Simulation summary

Formula; Symmetry; Functional; Remark; Result
Ti6CoNi5; C2/m; r²SCAN; -; "EFG V_zz (Co) 2.12 ×10²¹ V/m²; EFG asymmetry parameter η at the Co site 0.91; modulus of the cobalt nuclear quadrupole coupling e²Qq/h 21.5 MHz; highest ν_NQR(Co) 4.21 MHz"
Am5Ta2O12; C2/m; r²SCAN; -; volume per atom 14.8 A^3/atom
Sr3Ti2O5F4; I4/mmm; r2SCAN + spin-orbit coupling; -; "valence-band spin splitting 0.00 meV; valence-band linear Rashba/Dresselhaus spin-splitting coefficient 0.00 eV Å; SOC-induced conduction-band spin splitting 0.00 meV; conduction-band spin-splitting constant α 0.00 eV Å"
ScPd3Pt; C2/m; r²SCAN; -; interband ε_2 averaged over 800–2500 nm 40
CoRuO4; P2_1/c; r2SCAN+U; -; "density-of-states mass of conduction electrons 8.7 m_0; CB effective density of states at 300 K 6.5e+20 cm⁻³; separation between the lowest conduction band and the next one of the same spin 0.13 eV; effective mass of a hole (m*_h) 2.8 m_0; valence-band density-of-states effective mass 6.7 m_0; VB effective density of states at 300 K 4.3e+20 cm⁻³"
Y2MgSn9; P4/mmm; r²SCAN; -; Fermi-level DOS including spin-orbit effects 0.45 per eV per atom
FrRbSe2; P-62m; r2SCAN+rVV10; -; "shortest Se–Se distance 2.40 Å; minimum Rb–Se interatomic distance 3.49 Å; minimum Fr–Se interatomic distance 3.64 Å"
Sr2Ir2ZnGa; Ibam; r²SCAN; -; "perceptual lightness L* 80; CIELAB a* -1; yellowness (b*) -2; CIELAB chroma 3"
SrPd5Sb2; Immm; r²SCAN; -; Fermi-level DOS including spin-orbit effects 0.52 per eV per atom
BaRhNp2S4; Cmcm; r²SCAN; -; calculated band gap with SOC 0.00 eV
CeZnGa; P63/mmc; r²SCAN; -; "400–700 nm absorption cross section per volume of a sphere in water in the small-particle limit 20 μm²/μm³; 700–1350 nm absorption cross section per volume of a sphere in water in the small-particle limit 5.5 μm²/μm³"
Y5Bi4P; I4/m; r2SCAN+rVV10; -; "interband imaginary permittivity ε″ at 3 eV 12; interband imaginary permittivity ε″ at 5 eV 9.9"
CoIr2; C2/m; r²SCAN; metallic, and in good metals electrons carry most of the heat; "K/G 2.09; longitudinal acoustic velocity 5.20 km s⁻¹; transverse speed of sound 2.81 km s⁻¹; mean acoustic wave velocity 3.14 km s⁻¹; Debye temperature T_D 395 K; minimum lattice thermal conductivity κ_min 1.1 W/m·K"
U3O7S; Pm; HSE06; -; calculated bandgap energy 2.24 eV
Yb2S3; Ia-3; r2SCAN+rVV10; -; "average Bader volume of Yb 14.8 Å^3; average Bader volume of S 30.7 Å^3"
Ca3Ni4P4; Immm; r²SCAN; -; calculated bandgap energy 0.00 eV
CuNiFeTe3; P2_1/m; r2SCAN+rVV10; -; largest sphere-integrated spin magnetic moment 3.22 Bohr magnetons
NaBiPo2; R-3m; r2SCAN+rVV10; -; "effective mass of conduction electrons within the a–b plane 0.066 m_0; electron mass parallel to the c-axis 0.36 m_0"
KPF6; R-3; r²SCAN; -; "K 3p orbital occupancy per atom 6.0; K 3p-band center vs. VBM (occupied states) -9.04 eV; P 3p orbital occupancy per atom 0.8; P 3p-band center vs. VBM (occupied states) -5.36 eV; F 2p orbital occupancy per atom 5.6; F 2p-band center vs. VBM (occupied states) -2.24 eV"
C11H20N2O; P2_1; r2SCAN+rVV10; -; "energy above the ground-state hull 94 meV per atom; crystal binding energy relative to isolated atoms 4.44 eV per atom; D_calc 1.27 g/cc"
CoIn8; P-62m; r²SCAN; -; "elastic stiffness constant C11 73.6 GPa; elastic stiffness constant C12 42.8 GPa; elastic stiffness constant C13 34.9 GPa; elastic stiffness constant C33 64.9 GPa; elastic stiffness constant C44 19.0 GPa"
C9H17B10NO; P-1; r2SCAN+rVV10; -; ΔE(VB1–VB2) 0.01 eV
Ti5CSb3; P6_3/mcm; r²SCAN; -; "real permittivity ε′ at 633 nm 5.4; imaginary part of the dielectric function at 633 nm 20"
MoRu3; Pmm2; r²SCAN; -; "average Bader volume of Mo 12.8 Å^3; average Bader volume of Ru 14.4 Å^3"
CsIn2NpI6; R3; r2SCAN+U; -; magnetic moment per atom 0.40 Bohr magnetons per atom
Ti5Mn4Pt; P4/mmm; r²SCAN; -; "Ti-3d N(E_F) per eV per Ti atom 0.36; Mn-3d N(E_F) per eV per Mn atom 0.49; Pt-5d N(E_F) per eV per Pt atom 0.17"
BaCaVF6; P-31c; r2SCAN+U; -; "EFG V_zz (Ba) -4.19 ×10²¹ V/m²; EFG asymmetry parameter η at the Ba site 0.00; modulus of the barium nuclear quadrupole coupling e²Qq/h 23.9 MHz; highest ν_NQR(Ba) 12.0 MHz; EFG V_zz (Ca) 1.88 ×10²¹ V/m²; EFG asymmetry parameter η at the Ca site 0.00"
InMo4S8; F-43m; r²SCAN; -; "In 5s orbital occupancy per atom 0.9; In 5s-band center vs. VBM (occupied states) -7.37 eV; In 5p orbital occupancy per atom 1.6; Mo 4d orbital occupancy per atom 5.1; Mo 4d-band center vs. VBM (occupied states) -2.83 eV; S 3p orbital occupancy per atom 4.4"
FrRb5Zn2O5; Cm; r2SCAN + spin-orbit coupling; -; "valence-band spin splitting 1 meV; SOC-induced conduction-band spin splitting 1 meV; conduction-band spin-splitting constant α 0.13 eV Å"
C13H14N4OS; P2_1; r2SCAN+rVV10 shifted to the HSE06 gap; -; "index of refraction along b at a wavelength of 589 nm 1.67; index of refraction at 589 nm along a principal axis tilted 15° from a 1.88; refractive index n for 589 nm light polarised at 27° to the c axis 1.98"
FeSi-type RhSi; -; r²SCAN; -; "total solar absorptance of an opaque surface 52 %; fraction of daylight transmitted by a 10-nm-thick film 29 %; interband ε_2 averaged over 800–2500 nm 27"
Y3Mg2Pd2CuAl; Amm2; r²SCAN; -; "average Bader charge of Y 1.59 e; average Bader charge of Mg 1.29 e; average Bader charge of Pd -2.45 e; average Bader charge of Cu -2.67 e; average Bader charge of Al 0.21 e"